Computed values

O vacancy decorated with H and F near the interface of amorphous SiO2 on amorphous InGaZnO4, 0.3 angstroms inside the SiO2 (amorphous) from interface 1 / HISS (remark: one site in one model; not checked against measurements) / binding energy (positive if bound) relative to a free H atom and a free F atom (Fermi level at the CBM of amorphous InGaZnO4): 8.57 eV
an extra Zn atom in amorphous ZrSiO4, charge +1, Fermi level at mid-gap, mean over cells' lowest sites / PBEsol on r2SCAN geometries (remark: not checked against measurements; a learned potential made the glass; charge or spin leaves the guest in some cells) / solution energy (against bulk Zn): 0.70 eV / solution energy (against a free Zn atom): -0.88 eV
reaction TaCp(NH)* → Ta(NH)* + (Cp)* on N-terminated ε-TaN(10-11) / harmonic transition-state theory on rev-vdW-DF2 (remark: this method missed its lab check on barriers; the saddle has no imaginary mode on a rigid slab; a much lower path may exist) / log10 of the forward rate constant in s⁻¹ (200 °C): -15.7 / log10 of the forward rate constant in s⁻¹ (300 °C): -10.9 / log10 of the forward rate constant in s⁻¹ (400 °C): -7.5 / log10 of the backward rate constant in s⁻¹ (300 °C, per site at unit coverages): -3.3
4H-SiC [P63mc], Sc on Si's site next to Si on C's site, 4H polytype, charge +4, Cs symmetry, atom: the defect's Si, with 4 C, 1 Sc and 3 Si as neighbours / PBEsol at r2SCAN's lattice (remark: further local modes may be missing) / single-atom (Einstein) wavenumber (stiffest axis, with all other atoms held): 566 cm-1
amorphous 1:4:1 indium-gallium-zinc oxide, In atom (bonded to 5 O; 3.86 Å from the defect) at an O vacancy (charge +2; the missing O was bonded to 1 In and 2 Ga; nearest metals In at 1.8 Å, Ga at 2.2 Å, Ga at 2.5 Å, In at 3.2 Å and Ga at 3.5 Å) / r²SCAN (remark: such values missed their lab check, which had only other elements; a learned potential made the glass; includes a lasting rearrangement of the glass) / quadrupole coupling C_Q of ¹¹⁵In: 257 MHz / field-gradient asymmetry η: 0.33
C adatom on bare ZrN(100) / RPBE (remark: the same calculation in r2SCAN+rVV10 missed its lab check on barriers; the program warned about an electronic state) / hopping diffusion barrier in the easiest direction: 1.876 eV
amorphous GaZnO_x (Ga/Zn = 1/1), Ga atom (bonded to 4 O at 1.79 to 1.93 Å), pristine, quenched model 3 / HSE06 on r2SCAN geometries (remark: such values missed their lab check; a learned potential made the glass) / quadrupole coupling C_Q of ⁷¹Ga: 25.6 MHz
Al3Hf [I4/mmm, tetragonal], freestanding 0.81-nm-thick (101)-oriented thin film, D0₂₂ structure, 9 atomic layers, Al-terminated on both faces with the cut 0.90 Å above the next Al layer, 300 K, current along [1-1-1] / RPBE on rescaled r2SCAN geometries (remark: not checked against measurements; partly reconstructed from the ideal cut) / ballistic conductance per width: 2.93 G₀/nm / ballistic conductance per cross-sectional area: 0.278 ×10¹⁵ S/m² / ratio to the bulk's ballistic conductance per area: 0.587 / ratio to the bulk's conductivity (at the same constant relaxation time): 0.463
nickel disilicide [Fm-3m, cubic], random substitution of silicon by chlorine, 2.9 defects per 100 lattice sites, i.e. 4% of the Si sublattice, static lattice, directionally averaged / PBEsol + Kubo-Greenwood (remark: many defects may have changed form on relaxing) / residual resistivity: 60.8 μΩ cm / residual resistivity per defect concentration: 21 μΩ cm per % of sites
In/Gd co-doped zinc-blende AlN (8.33% In and 8.33% Gd, as fractions of cation sites), no applied stress, one SQS realization with cell contents Al40In4Gd4N48 / GGA-PBEsol (remark: not checked against measurements) / lattice constant a: 4.499 Å
bixbyite yttrium oxide, Fe atom occupying an Y lattice site, charge +1, spin 2, on the Y site with 6 O at a mean 2.28 Å, about Ci symmetry, nucleus: Fe with 6 O at 1.94 to 2.26 Å, part of the defect and with the most spin / r2SCAN on HSE06 geometries (remark: transition-metal guests' couplings missed their lab check; the orbital term is left out, and may be large) / isotropic ⁵⁷Fe hyperfine coupling a: -9.82 MHz / axial ⁵⁷Fe hyperfine coupling b (A∥ = a + 2b): 3.04 MHz
α-Al2O3 [R-3c], Co on Al's site, charge -1, 3 unpaired electrons / PBEsol (partly with r2SCAN force constants) + T-matrix (remark: not checked against measurements; the defect's scattering is probably a little low; a charged defect's resonance can depend on the cell's size; leaves out scattering by the defect's spin or reorientation) / lowest resonant phonon-scattering frequency (sharp or broad, from the scattering phase shifts): 5.2 THz
cleavage of the Sc–N bond by HCl in water for the ScF2(H2O)-NHSc(OH)2(H2O) cluster model of ScN, pathway with the new ligand coordinating to the metal first, 3 additional explicit waters, preformed etchant complex at 1 mol/L / LC-ωPBE-D3(BJ)/SMD//B3LYP-D4 (remark: this method missed its lab check; includes the metal's uptake of water; the metal may hold too few waters; forms with a further bridge, which can be much lower, were left out) / Gibbs energy of the reactant complex relative to the separated reactants (25 °C): -120.4 kJ/mol / Gibbs energy of the first transition state relative to the separated reactants (Sc-Cl forms, 25 °C): -100.9 kJ/mol / Gibbs energy of the intermediate relative to the separated reactants (with the bond whole and a new group other than water on the metal, 25 °C): -128.2 kJ/mol / Gibbs energy of the second transition state relative to the separated reactants (Sc-N breaks and H transfer, 25 °C): -72.4 kJ/mol / Gibbs energy of the product complex relative to the separated reactants (25 °C): -182.7 kJ/mol
m-HfO2 (011) slab in vacuum (P21/c, 8 cation layers), both surfaces substituted, each with 1 × (3 O → 2 N) per 37 Å² / HSE06 on r2SCAN+rVV10 geometries (remark: not checked against measurements; the k-mesh can miss a band edge) / electron affinity (from the bulk band edge, mean of both faces): 0.27 eV
Co2(CO)6(HC≡CtBu) adsorbed on the clean W(110) surface, 0.67 intact molecules per nm² / rev-vdW-DF2 (remark: the same calculation in r2SCAN+rVV10 missed its lab check; partly dissociated, with a bond stretched by over 18%) / adsorption energy (negative if bound): -8.73 eV
amorphous GaZnO_x (Ga/Zn = 2/1), H atom (neighbours Ga at 1.67 Å (which has 4 O), Zn at 1.86 Å (4 O); nearest O at 2.43 and 2.50 Å) at an O vacancy holding one H (charge 0; as H on metal; the missing O was bonded to 2 Ga and 2 Zn; nearest metals Ga at 1.8 Å, Ga at 2.0 Å, Zn at 2.1 Å, Zn at 2.7 Å and Zn at 2.8 Å) / LAK on r2SCAN geometries (remark: a learned potential made the glass; this form is never the stable one in HSE06) / net s spin on the atom (in its PAW sphere): 0.040 electrons
Cu substituting for Al at the Σ5 (210)[001] symmetric tilt grain boundary in CsCl-type NiAl, substituting for Al 2.1 Å from the boundary plane, one solute atom per 0.73 nm² / r²SCAN (remark: not checked against measurements) / segregation energy from a substitutional site in bulk NiAl (negative if bound): 0.11 eV
adsorbate-free Au(111) surface, ordered monolayer of the phosphonic acid C6H2F5O3P (R-PO(OH)2 → RPO3H* + ½ H2, R = pentafluorophenyl) / r2SCAN+rVV10 on rev-vdW-DF2 geometries (remark: this kind of calculation missed its lab check; without the herringbone reconstruction) / packing density with the lowest energy per molecule (out of 2.75, 3.43 and 3.92): 3.92 molecules/nm²
Cu(100) with adsorbed RuO4 and no other surface species or termination layer, 0.99 intact molecules per nm² / r2SCAN+rVV10 / deformation energy of the surface: 0.27 eV / deformation energy of the adsorbate: 3.50 eV / interaction energy of the deformed adsorbate and surface: -7.44 eV / nonlocal dispersion term of the adsorption energy: -0.44 eV / zero-point energy change on adsorption: -0.05 eV / highest harmonic wavenumber of the adsorbate: 968 cm-1
amorphous 2:3:1 indium-gallium-zinc oxide, Zn atom (bonded to 4 O at 1.90 to 1.97 Å), pristine, quenched model 3 / r²SCAN (remark: such values missed their lab check; a learned potential made the glass) / quadrupole coupling C_Q of ⁶⁷Zn: 24.0 MHz / field-gradient asymmetry η: 0.56
solution-phase reaction [WO3(OH)]⁻ + C9H7NO ⇌ [WO2(C9H6NO)(OH)2]⁻ in water, ligand, in any protonation state: 8-hydroxyquinolinate / PBE0-D3(BJ)/SMD//B3LYP-D4 with 12 explicit outer waters (remark: not checked against measurements, and ωB97M-V/SMD's mean absolute error on binding constants is 2.5 log units) / log10 of the equilibrium constant at 25 °C: 6.1
alpha-quartz silica, pair made of a Li interstitial and a C atom occupying a Si lattice site, charge 0, spin 1/2, about C1 symmetry, nucleus: Si with 4 O at 1.61 to 1.64 Å, 2.66 Å from the atom with the most spin / HSE / net spin on the atom (in its Voronoi cell): 0.005 electrons / net s spin on the atom (in its PAW sphere): 0.001 electrons / net p spin on the atom (in its PAW sphere): 0.002 electrons / net d spin on the atom (in its PAW sphere): 0.002 electrons
Al7BN8 [Cm, monoclinic], Mn atom occupying an Al lattice site, ordered alloy, Wyckoff position 4b, coordinated by 4 N at an average distance of 1.90 Å / r2SCAN with HSE06 band edges (remark: less sure for a partly filled d or f shell; a charge may not be stable; an unsure finite-size correction; the host's gap may be too narrow; this method missed its lab check) / transition level above valence band (+3/+2): 0.07 eV / transition level below conduction band (+3/+2): 5.02 eV
polar o-phase (Pca21) ZrO2 (001) film with 6 layers of metal ions and vacuum on both sides, polar axis c, 1×2 cell, with 2 × (OH⁻ added on the positive face and H⁺ added on the negative face), doped with 1 N for O and 1 F for O per 53 Å² cell, dopants in the middle layers / one-shot HSE06 on r2SCAN+rVV10 orbitals and geometries (remark: not checked against measurements; sensitive to the arrangement of H; the k-mesh can miss a band edge) / ionisation energy (polarization's positive face): 6.82 eV / ionisation energy (polarization's negative face): 6.04 eV / electron affinity (polarization's positive face): 2.25 eV / electron affinity (polarization's negative face): 1.47 eV / calculated band gap (counting any surface states): 4.6 eV